Sc3Ni4Zn2 (C2/m, No. 12), on the lattice of Sc3Pd4Zn2 | r2SCAN+rVV10 | density of states N(E) averaged over approximately E_F ± 0.2 eV: 0.624 states/eV per atom
In4Pb (P-3m1, No. 164) | DFT (PBEsol) | atomic volume: 26.4 Å³ per atom
CsMnSb (P4/nmm, No. 129), on the lattice of RbMnSb | PBEsol+DMFT | calculated band gap: 0.31 eV
ordered Hg0.25Cd0.75S0.875Se0.125 (P3m1, No. 156) | r2SCAN meta-GGA | atomic volume: 26.1 Å³ per atom
Fe9Al2Si (P-3m1, No. 164) | r2SCAN meta-GGA | density of states N(E) averaged over approximately E_F ± 0.4 eV: 0.426 states/eV per atom | spin polarisation of the electronic states near the Fermi level: -25.14 % | G_VRH: 72.34 GPa | VRH-averaged elastic modulus E: 189.8 GPa | elastic tensor component C11: 316.4 GPa | elastic tensor component C12: 116.9 GPa
Cu4In3Sb (Cmmm, No. 65) | DFT (PBEsol) | atomic volume: 18.7 Å³ per atom
ordered Ga0.5Al0.5Te0.125Se0.875 (P3m1, No. 156), -0.75% biaxial strain in the (0001) plane | r2SCAN+D3(BJ) | strain perpendicular to the (0001) plane: 0.404 %
ordered Mg0.75Hg0.25Te0.25Se0.75 (Imm2, No. 44) | PBEsol+D3(BJ) | directionally averaged hole effective mass (harmonic mean): 0.328 m_e
Fr2TeCl6 (Fm-3m, No. 225) | PET-MAD-S 1.6 (machine-learned potential) | atomic volume: 31.6 Å³ per atom
La2Ni4CoSi3 (P-4m2) | DFT (PBEsol) | calculated band gap: 0.00 eV
dimanganese boride (I4/mcm, No. 140), at 6 GPa | TASK | density of states N(E) averaged over approximately E_F ± 0.2 eV: 0.735 states/eV per atom
CI2Se4 (Pna21, No. 33) | r2SCAN+rVV10 (remark: doubtful: it relaxed to a cell whose proportions differ from the given one's by over 8%) | directionally averaged hole effective mass (harmonic mean): 2.057 m_e
urea (CH4N2O), at 1 GPa | DFT-LDA | directionally averaged hole effective mass (harmonic mean): 3.874 m_e
Sr4MgO5 (I4/m, No. 87) | rigid-ion Morse (force field) | G_VRH: 46.20 GPa | VRH-averaged elastic modulus E: 116.8 GPa | elastic tensor component C11: 162.5 GPa | elastic tensor component C12: 51.60 GPa | elastic tensor component C13: 34.52 GPa | elastic tensor component C33: 174.6 GPa
SrPbCl6 (R-3m, No. 166) | PET-OMat-S (machine-learned potential) (remark: doubtful: it includes the strain energy of another functional's geometry) | formation energy: -1.47 eV atom⁻¹
Hg4SnSe2Te3 (R3m) | DFT-LDA (remark: doubtful: it includes the strain energy of another functional's geometry) | formation energy: -0.19 eV atom⁻¹
In2GaPAs2 (Pm, No. 6) | DFT (PBEsol) | reflectance R at λ = 589 nm: 41.17 % | index of refraction at 589 nm: 4.015 | optical extinction coefficient at a wavelength of 589 nm: 1.465 | index of refraction at 193 nm: 1.017 | optical extinction coefficient at a wavelength of 193 nm: 2.443
Ta5WMo6 (Immm) | EAM (force field) | bulk modulus K: 230 GPa
ordered Mg0.25Cd0.75S0.75Se0.25 (Fmmm, No. 69) | HSE06 hybrid DFT | total-energy difference E − E(ordered Pmmm): -5.597 meV/atom
Mn4Pt2CuAg (C222, No. 21), +1% biaxial strain in the (001) plane | DFT (PBEsol) | magnetic moment per atom: 0.02 μB per atom
ordered Mg0.25Cd0.25Zn0.5O (Pm, No. 6), +2% biaxial strain in the (010) plane, other dimensions held | HSE06@PBE | calculated minimum direct energy gap: 2.305 eV
Pt2Al3 (P63/mmc, No. 194), at 6 GPa | r2SCAN meta-GGA | ΔV/V: -3.779 %
Gd6As2P3Te (C2/m, No. 12) | MACE-MPA-0 (machine-learned potential) | bulk modulus K: 76 GPa
TaGe (F-43m, No. 216) | MACE-MPA-0 (machine-learned potential) | atomic volume: 24.2 Å³ per atom
V4WC4N (R-3m), on the lattice of Ti4WC4N | PBEsol+DMFT | largest paramagnetic-state d-shell local moment at long times: 0.283 μB | largest instantaneous d-electron local moment: 1.793 μB | m*/m_band: 1.275
Nb2Mn (I4/mmm, No. 139) | HSE06 hybrid DFT | lowest optical phonon frequency at Γ (imaginary shown as negative): 187.9 cm^-1
BaSiO3 (R-3m), -1.5% biaxial strain in the (0001) plane | DFT (PBEsol) (remark: doubtful: two programs disagree under PBEsol) | elastic strain energy: 6.643 meV/atom
ordered MgAs0.5Sb1.5 (Cmc21, No. 36) | HSE06 hybrid DFT | calculated band gap: 0.40 eV
Ag5Si (P-62m, No. 189) | MACE-MPA-0 (machine-learned potential) | lowest optical phonon frequency at Γ (imaginary shown as negative): 64.25 cm^-1
ordered PbSe0.5S0.5 (P4/mmm, No. 123), -0.75% biaxial strain in the (001) plane | MACE-MPA-0 (machine-learned potential) | atomic volume: 28.5 Å³ per atom
MoMnFeAl (F-43m, No. 216) | HSE12 (remark: doubtful) | calculated band gap: 0.25 eV
V11Mo (Immm), +1.5% uniaxial strain along [010] | DFT (PBEsol) | atomic volume: 13.2 Å³ per atom